First-principles data

hydrogen–phosphorus neutral-atom pair in isolation, lowest electronic state found, relative to the separate atoms; scalar-relativistic MP2 (remark: not checked against measurements); potential energy of interaction with the atoms 0.25 Å apart 252.4 eV; potential energy of interaction with the atoms 0.3 Å apart 178.6 eV; potential energy of interaction with the atoms 0.35 Å apart 132.4 eV; potential energy of interaction with the atoms 0.4 Å apart 100.9 eV; potential energy of interaction with the atoms 0.45 Å apart 77.74 eV; potential energy of interaction with the atoms 0.5 Å apart 60.00 eV
reaction Ir(acac)3(g) + 3/2 Si2H6(g) → Ir(s) + 3 SiH3OC(CH3)(CHC(CH3)(O))(g), acac: acetylacetonate; ωB97M-V with measured sublimation enthalpies (remark: this method missed its lab check); reaction enthalpy at 298 K -2.22 eV
W (space group Im3̄m, No. 229), W-site Mn impurity at the edge dislocation (b = 1/2⟨111⟩), Burgers vector 1/2⟨111⟩, line along ⟨112⟩, glide plane (110), one defect per 7.7 Å of line; GGA-PBEsol; Mn nearest-neighbour distance in bulk 2.71 Å; Löwdin charge of Mn in the bulk 0.44 e; Hirshfeld magnetic moment of Mn in the bulk 1.92 μ_B
low-density non-crystalline InGaZnO₄ (mass density 5.53 g/cm³), In atom (with a share of the trapped electrons; neighbours O at 2.17, 2.20, 2.25, 2.31 and 2.39 Å; nearest metal In at 3.14 Å; 1.89 Å from the defect) at an O vacancy (charge 0; the missing O was bonded to 2 In and 1 Zn; nearest metals In at 1.6 Å, In at 1.9 Å, Zn at 3.4 Å, Zn at 3.4 Å and Zn at 3.5 Å); r²SCAN (remark: such values missed their lab check, which had only other elements; a learned potential made the glass); ¹¹⁵In NQCC (C_Q) -121 MHz; electric field gradient asymmetry parameter 0.69
amorphous In-Zn oxide (In:Zn = 2:1), In atom (neighbours O at 2.06, 2.15, 2.17, 2.37 and 2.44 Å; H at 1.81 Å; nearest metal Zn at 3.13 Å; 1.81 Å from the defect) at an O vacancy holding two H (charge 0; as two H on metals; the missing O was bonded to 4 In; nearest metals In at 2.1 Å, In at 2.2 Å, In at 2.7 Å, In at 3.0 Å and In at 3.5 Å); LAK ΔSCF on r2SCAN geometries (remark: not checked against measurements; a learned potential made the glass; the structure isn't a minimum in HSE06); EB(In 3d) − ⟨EB(In 3d, defect-free film)⟩ -0.46 eV
4H-SiC, Cu replacing Si, on the 2b site with 4 C neighbours at a mean 1.89 Å; r²SCAN (remark: the spin is unsure); number of unpaired electrons in the 0 charge state 3; number of unpaired electrons in the -1 charge state 2; number of unpaired electrons in the -2 charge state 1; number of unpaired electrons in the -3 charge state 0.0; μ_Cu in the PAW sphere at defect charge state q = 0 0.67 μ_B; μ_Cu in the PAW sphere at defect charge state q = -1 0.55 μ_B
elementary step SiH₂CH₃* + * → SiHCH₃* + H* on Cu(111); harmonic transition-state theory on optB88-vdW//rev-vdW-DF2 (remark: the same calculation in rev-vdW-DF2 missed its lab check on barriers); log10(kf/s⁻¹) at 200 °C 9.7; log10(kf/s⁻¹) at 300 °C 10.3; log10(kf/s⁻¹) at 400 °C 10.7; log10 of the site-normalized backward rate constant in s⁻¹ at unit coverages, 300 °C 11.0
a free-standing (101) film of 5 cation layers cut from tetragonal (P42/nmc) ZrO2, indexed on a 3.6 × 3.6 × 5.2 Å cell, with 1 NH3 taken up on each face per 45 Å² cell; r2SCAN+rVV10 (remark: not checked against measurements); surface energy γ (mean of both faces, relative to the crystal and free NH3 at 0 K) 1.00 J/m^2; E − E_ref (ref.: bulk monoclinic P21/c with isolated NH₃ at 0 K) 344.6 meV per cation; energy of the parent bulk crystal relative to the bulk monoclinic (P21/c) phase 60.9 meV per cation; reaction energy per NH₃ taken up by the bare film (negative if exothermic) -1.309 eV
GeSi₃ (space group P4̄m2, No. 115), Hf replacing Si, an ordered alloy, on the 2g site with 2 Si + 2 Ge neighbours at a mean 2.38 Å, in the growth that favours it most, with chemical potentials relative to the elements of -1.72 eV for Hf and 0 eV for Si; r2SCAN with HSE06 band edges (remark: not converged with the cell's size; not checked against measurements); E_f(q = -1, EF = E_VBM) 5.08 eV
the aqueous cleavage of the Si-C bond of Si(OH)3-CH2CH2SiH3 (a cluster model of SiC or SiCO) by HF, 3 further explicit waters, etchant at 1 mol/L, an alternative to the lowest path found, associative path; LC-ωPBE-D3(BJ)/SMD//B3LYP-D4 (remark: this method missed its lab check); free energy of activation ΔG_act (25 °C, max. rise from reactants or any prior minimum) 169.7 kJ mol⁻¹
gaseous CH3CH2I, 10 Pa in 100 Pa of N2; unimolecular rate theory on ωB97M-V//PBE0-D3(BJ) (remark: this method missed its lab check on main-group rates); lg(k_upper / s⁻¹) at 100 °C, one-step unimolecular decomposition, sum over channels -15.3; lg(k_upper / s⁻¹) at 200 °C, one-step unimolecular decomposition, sum over channels -9.0; lg(k_upper / s⁻¹) at 300 °C, one-step unimolecular decomposition, sum over channels -5.1; lg(k_upper / s⁻¹) at 400 °C, one-step unimolecular decomposition, sum over channels -2.4; minimum possible temperature for the overall single-step unimolecular decomposition rate to reach 0.01 s⁻¹ 420 °C
F-terminated Si(100)-(2×1) (one F per dimer atom), one impact of a neutral 25 eV Ar atom, incident along the normal, aimed at a point 0.1 Å from the highest atom, which is F, on a line that passes 0.11 Å from F 1.5 Å above the top and 0.60 Å from Si at the top, slab at 0 K, depths below the host's highest atom, negative above it; r2SCAN molecular dynamics (remark: one trajectory, not a mean); projectile kinetic energy Ek at time 1.2 fs 25.01 eV; projectile kinetic energy Ek at time 7.1 fs 24.86 eV; projectile kinetic energy Ek at time 13.1 fs 22.85 eV; projectile kinetic energy Ek at time 19.9 fs 10.81 eV; projectile kinetic energy Ek at time 21.6 fs 7.23 eV; projectile kinetic energy Ek at time 47 fs 0.37 eV